formula	space group	theory	result
Ir₃Ge	Pm3̄m	SevenNet-l3i5 (machine-learned potential)	volume 14.6 Å³ per atom
Ir₂MnZn₅	I4/mmm	vdW-DF-C09	net moment 0.45 μB per atom